Q: What does PBE0-D3(BJ)/SMD//B3LYP-D4 give for Si–Ge bond cleavage in Si(GeH3)(OH)2-GeH3 (a cluster model of SiGe) by H2F3⁻ in aqueous solution (3 extra explicit H2O, [etchant] = 1 M, associative pathway) (remark: this method missed its lab check; ωB97M-V's barriers for Ge and SiGe are far above those from measured etch rates)?
A: The Gibbs energy of activation at 25 °C taken as the largest increase from the reactants or any preceding minimum is 52.9 kJ mol⁻¹ and the per-bond log10 TST rate (rate in s⁻¹) for 1 M etchant at T = 25 °C is 3.5.

Task: estimate the PBE0-D3(BJ)/SMD//B3LYP-D4 result for the aqueous oxidation of the Si-Si bond of SiH2-SiH2 in the ring SiH2(SiH2)5 (a cluster model of amorphous silicon) by HO2⁻ (reactants plus 3 explicit H2O, etchant conc. 1 M, multistep oxidative route) (remark: this method missed its lab check).
Answer: Gibbs energy of activation at 25 °C taken as the largest increase from the reactants or any preceding minimum 43.6 kJ mol⁻¹ and per-bond log10 TST rate (rate in s⁻¹) for 1 M etchant at T = 25 °C 5.2

Task: estimate the RPBE ΔSCF on r2SCAN+rVV10 geometries result for an O atom (in ClMoO2; bonded to Mo, and to Ru of the surface) of the adsorbed product of the step MoO2Cl2 → MoO2Cl* + Cl* on (2×2)-O/Ru(0001) (0.25 ML, hcp hollow) (adsorbate coverage of 0.99 per nm²) (remark: its lab check passed, but had no case like this; the product may have lower forms).
Answer: binding energy Eb of the oxygen 1s level with respect to the Fermi energy after calibration to one experimental line 530.15 eV

Q: What does optB88-vdW//r2SCAN+rVV10 give for the reaction Mo(CO)6 → Mo(CO)5* + CO* at a full inhibitor layer of pivalic acid (bound by tBuCOOH → C5H9O* + O* + ½ H2; 2.6 per nm²), less one molecule per cell, on clean Mo(110) surface (simulation cell cross-section 1.54 nm²) (remark: not checked against measurements)?
A: The energy of the transition state with respect to the separated reactants is -2.43 eV, the inhibitor-induced shift in transition-state energy (inhibited minus uninhibited surface, each at its best site) is 1.88 eV and the adsorbed-product state energy with respect to the isolated reactants is -3.29 eV.

Q: What does HSE06 (partly with r2SCAN force constants) + T-matrix and Boltzmann transport give for a substitutional Sn impurity in germanium (Ge) (neutral, defect concentration 1 × 10²⁰ cm⁻³) (remark: the same calculation in r2SCAN missed its lab check)?
A: The phononic thermal conductivity kph at 200 K is 79.7 W/mK, the phononic thermal conductivity kph at 400 K is 40.4 W/mK and the phononic thermal conductivity kph at 600 K is 27.0 W/mK.

Task: estimate the r2SCAN+rVV10 result for the reaction [C2H3O2]* + Hf(NMe2)4 → NMe2* + [C2H3O2]Hf(NMe2)3 (Hf(NMe2)4 = tetrakis(dimethylamido)hafnium) at a full inhibitor layer of acetic acid (bound by AcOH + OH* → C2H3O2* + H2O; 0.7 per nm²) on methylated a-SiO2 representing SiOCH, with surface densities of 2.8 nm⁻² for Si-CH3 and 1.4 nm⁻² for OH (simulation cell cross-section 1.45 nm²) (remark: not checked against measurements; a higher saddle may lie on the way; an unconfirmed saddle; one patch of a glass that a learned potential made; the slab may have a lower form).
Answer: energy of the transition state with respect to the separated reactants 0.21 eV and energy barrier with respect to the adsorbed state 1.01 eV

Task: estimate the B2GP-PLYP-D3(BJ)//ωB97X-D3(BJ) result for the gas-phase dissociative ionization e⁻ + IrMe(CO)2 → IrMe(CO) + CO⁺ + 2 e⁻ (remark: not checked against measurements).
Answer: minimum energy thermochemically required for the reaction at 0 K 16.09 eV

Q: What does ωB97M-V//ωB97X-D3(BJ) give for gaseous Si(OMe)4 (name: tetramethoxysilane) (remark: not checked against measurements)?
A: The IP_vert is 10.44 eV and the IE_ad is 9.63 eV.

Q: What does harmonic transition-state theory on RPBE//rev-vdW-DF2 give for the loss of one Cl atom from adsorbed Al(CH3)2Cl to the W(110) surface, leaving Al(CH3)2* and Cl* (remark: it probably has a faster way to split)?
A: The log10 of the forward rate constant in s⁻¹ at 200 °C is 11.9, the log10 of the forward rate constant in s⁻¹ at 300 °C is 12.0, the log10 of the forward rate constant in s⁻¹ at 400 °C is 12.1, the log10 of the backward rate constant in site⁻¹ s⁻¹ at 300 °C and unit coverages is 9.1 and the log10 of the reactive uptake coefficient per gas-surface collision at T = 300 °C is 0.0.

Task: estimate the HSE06 hybrid DFT result for titanium-doped wurtzite Al0.67Sc0.33N (6.25% of the cation sites) with 2.08% compensating cation vacancies (unstressed single-domain crystal, disorder represented by a single Al28Sc16Ti3N48 quasirandom cell) (remark: not checked against measurements).
Answer: piezoelectric coefficient e33 3.04 C/m², piezoelectric coefficient e31 -0.74 C/m², piezoelectric coefficient e15 -0.13 C/m² and e31,f -3.21 C/m²

Q: What does PBE0-D3(BJ)//ωB97X-D3(BJ) give for the gas-phase dissociative electron attachment e⁻ + HfMe4 → HfMe3 + CH3⁻ (remark: not checked against measurements)?
A: The minimum energy thermochemically required for the reaction at 0 K is 3.50 eV.

Q: What does PBE0-D3(BJ)/SMD//B3LYP-D4 with 12 explicit outer waters give for the substitution equilibrium [Ge(OH)6]²⁻ + C2H2O4 ⇄ [Ge(C2O4)(OH)4]²⁻ + 2 H2O in aqueous medium (ligand, in any protonation state: oxalate) (remark: not checked against measurements, and ωB97M-V/SMD's mean absolute error on binding constants is 1.8 log units)?
A: The log10(Keq) at T = 25 °C is 16.6.

Task: estimate the r2SCAN + T-matrix and Boltzmann transport result for P substituting for Al in aluminium nitride (AlN) (orientationally averaged, 1×10²⁰ cm⁻³ defects in the -2 charge state, P displaced from the lattice site on relaxation, without phonon–carrier scattering) (remark: this method missed its lab check on dopants that give free carriers).
Answer: lattice thermal conductivity at 300 K with defect scattering from the mass difference only 339 W/mK

Q: What does ωB97X-D3(BJ) give for the formation of Cu(SiH2Cl)Cl2 from CuCl and SiH2Cl2 by gas-phase oxidative addition?
A: The first reactant's Hirshfeld charge on copper is 0.42 e, the reacting Si-Cl bond distance in reactant 2 is 2.04 Å, the Si-Cl Mayer BO (reacting bond, reactant 2) is 1.18 and the Hirshfeld charge on Si in the second reactant is 0.35 e.

Task: estimate the r2SCAN+rVV10 result for substrate-free 1L 2H-MoTe2 with one Na adatom (remark: such values missed their lab check).
Answer: (+1/0) donor level above the valence band 0.86 eV, (+1/0) donor level below the conduction band 0.31 eV, vacuum-referenced (+1/0) charge transition level -4.21 eV, (0/−1) acceptor level above the valence band 1.40 eV, (0/−1) acceptor level below the conduction band -0.23 eV and vacuum-referenced (0/-1) charge transition level -3.67 eV

Task: estimate the ωB97M-V//ωB97X-D3(BJ) result for the gas-phase ion-pair formation e⁻ + ZrCl2(OMe)2 → ZrCl2(OMe)⁺ + OCH3⁻ + e⁻ (remark: not checked against measurements).
Answer: minimum energy thermochemically required for the reaction at 0 K 10.58 eV